First-principles data

tetragonal SrPdCuSbAs (space group P4/nmm) was studied in r²SCAN, where its N_4d(E$_{F}$) of Sr in states/(eV·Sr atom) equals 0.16, its N_4d(E$_{F}$) of Pd in states/(eV·Pd atom) equals 0.23, its N_3d(E$_{F}$) of Cu in states/(eV·Cu atom) equals 0.12, its N_5s(E$_{F}$) of Sb in states/(eV·Sb atom) equals 0.017, its N_5p(E$_{F}$) of Sb in states/(eV·Sb atom) equals 0.41 and its N_4s(E$_{F}$) of As in states/(eV·As atom) equals 0.026.

Rh4HfMgSc2 (space group R-3m) was studied in r²SCAN, where its N_3d(E$_{F}$) of Sc in states/(eV·Sc atom) equals 0.21, its N_5d(E$_{F}$) of Hf in states/(eV·Hf atom) equals 0.27 and its N_4d(E$_{F}$) of Rh in states/(eV·Rh atom) equals 0.17.

orthorhombic Sr$_{3}$Pd$_{6}$Sb$_{5}$ (space group Pmmn) was studied in r²SCAN, where its N_4d(E$_{F}$) of Sr in states/(eV·Sr atom) equals 0.33, its N_4d(E$_{F}$) of Pd in states/(eV·Pd atom) equals 0.29, its N_5s(E$_{F}$) of Sb in states/(eV·Sb atom) equals 0.022 and its N_5p(E$_{F}$) of Sb in states/(eV·Sb atom) equals 0.49.

tetragonal LaTi$_{2}$Ni$_{2}$ (space group I4/mmm) was studied in r²SCAN, where its N_5d(E$_{F}$) of La in states/(eV·La atom) equals 0.98, its N_4f(E$_{F}$) of La in states/(eV·La atom) equals 0.083, its N_3d(E$_{F}$) of Ti in states/(eV·Ti atom) equals 0.80 and its N_3d(E$_{F}$) of Ni in states/(eV·Ni atom) equals 0.32.